Computed values

intermetallic Au<sub>4</sub>CoCuSn<sub>2</sub> [I4mm, #107] by MS2 → magnetic moment 0.24 μB/atom
hcp Co by DFT-PBE → magnetic moment 1.58 μB/atom [experimental value: saturation moment per atom 1.72 μB (extrapolated to 0 K)]
TbLaTe6 [Amm2] by DFT-r2SCAN (remark: not the ground state) → magnetic moment 0.75 μB/atom
L11 CoPt [R-3m, #166], (11-20)-oriented surface, film thickness 6.7 Å by DFT-PBEsol → magnetic moment 1.15 μB/atom
Al, (311) surface slab, t ≈ 11 Å, outermost Al atoms replaced with Ti by RPBE → magnetic moment 0.24 μB/atom
rock salt HoBi, (001)-oriented surface, film thickness 6.3 Å by DFT-PBEsol → magnetic moment 1.87 μB/atom
face-centered cubic Ni, (001)-oriented surface, film thickness 3.5 Å by DFT-PBEsol → magnetic moment 0.70 μB/atom
Fe3Sn [P63/mmc], (0001) surface, 6.4 Å film by DFT-PBE → magnetic moment 1.70 μB/atom
intermetallic CoCu<sub>2</sub> [C2/m, #12], (110)-oriented surface, film thickness 4.7 Å by DFT-r2SCAN → magnetic moment 0.67 μB/atom
Co4CuAg3 [P-6m2] by WC → magnetic moment 0.82 μB/atom
B2 CoFe [Pm-3m, #221], (110)-oriented surface, film thickness 8.0 Å by DFT-r2SCAN → magnetic moment 2.36 μB/atom
intermetallic CaMnBi<sub>2</sub> [P4/nmm, #129] by DFT (LDA) (remark: not the ground state) → magnetic moment 1.02 μB/atom
RhCo2 [Immm], (001) surface, 11.5 Å film by DFT-PBEsol → magnetic moment 1.42 μB/atom
HfVS4 [C2/m] by DFT-HSE06 → magnetic moment 0.17 μB/atom
rutile VO2 [P42/mnm], (100) surface, 6.8 Å film by RPBE → magnetic moment 0.33 μB/atom
K4PtNi [R-3m] by DFT-PBEsol → magnetic moment 0.01 μB/atom